[transition-state theory on HSE06-D3(BJ)//r2SCAN+rVV10] Si(110), with one H on each top Si atom, AsH3 adsorbed, 1.25 nm² cell (remark: not checked against measurements): log10 of the rate constant of molecular desorption in s⁻¹ (150 °C) = 12.4, log10 of the rate constant of molecular desorption in s⁻¹ (250 °C) = 12.7, log10 of the rate constant of molecular desorption in s⁻¹ (350 °C) = 12.9, log10 of the rate constant of molecular desorption in s⁻¹ (450 °C) = 13.0
[transition-state theory on r2SCAN+rVV10] amorphous SiO2 with 4.1 OH/nm², tetrakis(dimethylamido)hafnium adsorbed on a full inhibitor layer of methanesulfonic acid (bound by MeSO3H + OH* → CH3SO3* + H2O; 3.4 per nm²), 1.45 nm² of surface per supercell (remark: not checked against measurements; one patch of a glass that a learned potential made; the adsorbed precursor has a lower state, perhaps behind a barrier; the slab has a lower form; with estimated vibrations): log10 of the rate constant of molecular desorption in s⁻¹ (150 °C) = 12.5